Computed values

DFT (r2SCAN) gives CaAuZn<sub>2</sub>Ga (Imm2) a states at the Fermi level of 0.43 per eV per atom.

r2SCAN+rVV10 gives PdAuBi<sub>6</sub> (R-3) a states at the Fermi level of 0.43 per eV per atom.

DFT (r2SCAN) gives ZrCo<sub>2</sub>Ni<sub>4</sub> (I4/mmm) a states at the Fermi level of 0.87 per eV per atom.

DFT (r2SCAN) gives Y5RhIn2 (Pbam) a states at the Fermi level of 0.67 per eV per atom.

DFT (r2SCAN) predicts that YPdTl (P-62m) has a states at the Fermi level of 0.75 per eV per atom.

DFT (r2SCAN) gives Ra<sub>2</sub>CaReO<sub>6</sub> (Fm-3m) a states at the Fermi level of 0.34 per eV per atom.

DFT (r2SCAN) gives K<sub>7</sub>N<sub>12</sub>Cl (R-3) a states at the Fermi level of 0.40 per eV per atom.

DFT (r2SCAN) predicts that Cu<sub>4</sub>Au<sub>2</sub>Ga (Cmmm) has a states at the Fermi level of 0.35 per eV per atom.

DFT (r2SCAN) predicts that MgHfB<sub>4</sub> (P6/mmm) has a states at the Fermi level of 0.11 per eV per atom.

DFT (r2SCAN) predicts that ScPd<sub>4</sub>Sn (C2/m) has a states at the Fermi level of 0.48 per eV per atom.

DFT (r2SCAN) gives TiZn<sub>15</sub> (P-6m2) a states at the Fermi level of 0.31 per eV per atom.

DFT (r2SCAN) gives TiMnNiAl (F-43m) a states at the Fermi level of 0.039 per eV per atom.

DFT (r2SCAN) gives Y<sub>2</sub>Ni<sub>3</sub>RhGe<sub>4</sub> (P-4m2) a states at the Fermi level of 0.43 per eV per atom.

DFT (r2SCAN) predicts that TlMnZrS<sub>3</sub> (Cmcm) has a states at the Fermi level of 0.25 per eV per atom.

DFT (r2SCAN) gives Pd<sub>3</sub>Bi (Pmmn) a states at the Fermi level of 0.49 per eV per atom.

DFT (r2SCAN) predicts that MgAu<sub>5</sub> (P-62m) has a states at the Fermi level of 0.26 per eV per atom.